crystal, space group, case, functional, remark, result
Pt3Al, Pm-3m, "Pd substituting for Al, 1 in 8", DFT-PBEsol, -, density of states within about 0.4 eV of the Fermi level 0.743 states/eV per atom
BaIrGa2, P63/mmc, "Zn substituting for Ga, 1 in 16", DFT-PBEsol, -, density of states within about 0.4 eV of the Fermi level 0.703 states/eV per atom
Ti3NbRu3Co, Amm2, "neutral Ru vacancy (next to 2 Co, 2 Nb, 4 Ru and 6 Ti), 32-atom cell", DFT-r2SCAN, -, density of states within about 0.4 eV of the Fermi level 0.511 states/eV per atom; spin polarisation near the Fermi level 31.29 %; net spin moment of the cell 5.367 μB; largest spin moment on one atom 1.597 μB
Ga₂Zn₂Ca₂Sr, #166, -, BLYP, doubtful, density of states within about 0.4 eV of the Fermi level 0.433 states/eV per atom
Pd₅Mo, #65, "V_Pd⁰ defect (site 2 of 3), supercell of 36 atoms", DFT-HSE06, -, density of states within about 0.4 eV of the Fermi level 0.615 states/eV per atom
Y2RuPt3Ga4, P-4m2, "neutral Ru vacancy, 40-atom cell", EV93, -, density of states within about 0.4 eV of the Fermi level 0.505 states/eV per atom
Zn₆AuPt₂, #12, "Ga_Zn defect (next to 3 Au, 4 Pt and 5 Zn), substituted fraction x = 1/24", DFT-r2SCAN, -, density of states within about 0.4 eV of the Fermi level 0.253 states/eV per atom
Au₂Mg₂Ca, #139, "Li_Mg defect, substituted fraction x = 1/10", DFT-HSE06, -, density of states within about 0.4 eV of the Fermi level 0.356 states/eV per atom
InMgCa, #157, "Arᵢ⁰ defect, supercell of 27 atoms", DFT-PBEsol, -, density of states within about 0.4 eV of the Fermi level 0.504 states/eV per atom
NbTiPb₂O₆, #123, "Bi_Pb defect, substituted fraction x = 1/8", HSE12, -, density of states within about 0.4 eV of the Fermi level 0.280 states/eV per atom
Ga₉Ni₂Sr, #191, "Pb_Ga defect (2-fold site), substituted fraction x = 1/18", DFT-r2SCAN, -, density of states within about 0.4 eV of the Fermi level 0.349 states/eV per atom
GaPt₅As, #123, "Sn_As defect, substituted fraction x = 1/4", WC, -, density of states within about 0.4 eV of the Fermi level 0.322 states/eV per atom
RhScAs, #157, -, mBEEF, -, density of states within about 0.4 eV of the Fermi level 0.589 states/eV per atom
hexagonal WN, #187, "La_W defect, x_La = 12.5%", r²SCAN+rVV10+SOC, -, density of states within about 0.4 eV of the Fermi level 0.416 states/eV per atom
Ni₁₁CoFe₄, #12, -, DFT-r2SCAN, -, density of states within about 0.4 eV of the Fermi level 0.557 states/eV per atom; spin polarisation near the Fermi level -52.98 %; largest spin moment on one atom 3.195 μB
Y2Ir3Ga, R-3m, "neutral Ga vacancy, 24-atom cell", DFT-HSE06, "doubtful: the average over energy may be far from the value at the Fermi level itself, and can even change the other way", density of states within about 0.4 eV of the Fermi level 0.499 states/eV per atom
AlGa₄AsSb₄, #160, "Pb_Al defect, substituted fraction x = 1/4", HISS, -, density of states within about 0.4 eV of the Fermi level 0.084 states/eV per atom
NiMgP, #129, "Ca_Mg defect, substituted fraction x = 1/16", DFT-PBEsol, -, density of states within about 0.4 eV of the Fermi level 0.539 states/eV per atom
TiS, P63/mmc, "Se substituting for S, 12.5% Se", DFT-PBEsol, -, density of states within about 0.4 eV of the Fermi level 0.568 states/eV per atom
Cr₂₃C₆, #225, "Mo_Cr defect (3-fold site), substituted fraction x = 1/23", r²SCAN+rVV10, -, density of states within about 0.4 eV of the Fermi level 0.765 states/eV per atom
Sr5Al5Sn, P-6m2, "neutral B interstitial, 44-atom cell", DFT (LDA), -, density of states within about 0.4 eV of the Fermi level 0.397 states/eV per atom
AlAgZr₂, #123, "V_Al⁰ defect, supercell of 32 atoms", DFT-r2SCAN, -, density of states within about 0.4 eV of the Fermi level 0.778 states/eV per atom
CV₂, #164, "Ir_V defect, substituted fraction x = 1/18", DFT-HSE06, -, density of states within about 0.4 eV of the Fermi level 0.350 states/eV per atom
Al₆Zn₂Ni, #157, "V_Zn⁰ defect, supercell of 27 atoms", DFT-r2SCAN, -, density of states within about 0.4 eV of the Fermi level 0.347 states/eV per atom
MgMnPd6, I4mm, "neutral Mg vacancy, 32-atom cell", DFT-HSE06, "doubtful: the cells may be in different spin or electronic states, so their differences needn't come from the stated change", density of states within about 0.4 eV of the Fermi level 0.390 states/eV per atom; spin polarisation near the Fermi level -38.55 %; net spin moment of the cell 23.92 μB
VTi₂Ta₃C₆, #2, "Hᵢ⁰ defect, supercell of 24 atoms", DFT-r2SCAN, -, density of states within about 0.4 eV of the Fermi level 0.306 states/eV per atom
L21 AlFeCo₂, -, "vanadium-for-Al substitution, x_V = 25%", DFT (LDA), -, density of states within about 0.4 eV of the Fermi level 1.086 states/eV per atom; spin polarisation near the Fermi level -48.47 %; net spin moment of the cell 19.33 μB; largest spin moment on one atom 2.684 μB
Hf2GaC, R3m, "neutral Ga-on-C antisite, 28-atom cell", DFT-r2SCAN, -, density of states within about 0.4 eV of the Fermi level 0.381 states/eV per atom
Al₄RhEuSi₂, #123, "Pd_Rh defect, substituted fraction x = 1/4", HISS, -, density of states within about 0.4 eV of the Fermi level 0.184 states/eV per atom; spin polarisation near the Fermi level 4.19 %; net spin moment of the cell 27.83 μB; largest spin moment on one atom 6.945 μB
Ga₃Cu₄AgY₂, #115, "V_Ga⁰ defect (5-fold site), supercell of 30 atoms", DFT-PBEsol, -, density of states within about 0.4 eV of the Fermi level 0.544 states/eV per atom
Co2AuTe4, I41/amd, "neutral Te-on-Au antisite, 28-atom cell", DFT-r2SCAN, -, density of states within about 0.4 eV of the Fermi level 0.354 states/eV per atom
AlNi₄, #12, "Sn_Al defect, substituted fraction x = 1/6", r²SCAN+rVV10, -, density of states within about 0.4 eV of the Fermi level 1.258 states/eV per atom